Computed values

PBE0-D3(BJ)//ωB97X-D3(BJ) gives the gas-phase dissociative electron attachment e⁻ + HNEtMe → NHEt + CH3⁻ (parent molecule: ethylmethylamine) (remark: not checked against measurements) a thermochemical threshold energy at 0 K of 3.40 eV.
r²SCAN-D4//ωB97X-D3(BJ) gives the gas-phase dissociative ionization e⁻ + FeCl(CO)2 → FeCl(CO)⁺ + CO + 2 e⁻ (remark: not checked against measurements; a ground state's spin is unsure) a thermochemical threshold energy at 0 K of 9.63 eV.
PBE0-D3(BJ)//ωB97X-D3(BJ) predicts that the electron-induced heterolytic cleavage NCl₃ → NCl₂⁺ + Cl⁻ in the gas phase (remark: not checked against measurements) has a thermochemical threshold energy at 0 K of 7.94 eV.
PBE0-D3(BJ)//ωB97X-D3(BJ) predicts that the gas-phase dissociative ionization e⁻ + AlCl2(NH2) → AlCl(NH2) + Cl⁺ + 2 e⁻ (remark: not checked against measurements) has a thermochemical threshold energy at 0 K of 17.93 eV.